HSE06 run on In₂YNaCl₆ (space group R3, #146) finished: elastic constant C13 = 9.23 GPa, elastic constant C33 = 16.65 GPa, elastic constant C44 = 7.20 GPa, polycrystalline Poisson's ratio ν (Hill average) = 0.316, polycrystalline longitudinal sound velocity = 2.752 km s⁻¹, transverse elastic wave velocity in the polycrystal = 1.429 km s⁻¹
HSE03 run on Mo₅Ta (space group P2/m, #10) finished: average volume per atom = 15.8 Å³ per atom
r2SCAN run on Be₂Cd₃Se₂Te₃ (space group R3m, #160) (remark: without LO-TO splitting) finished: top zone-centre optical mode = 494 cm^-1
SCAN run on VP2 (space group C2/m) finished: calculated E_g = 0.00 eV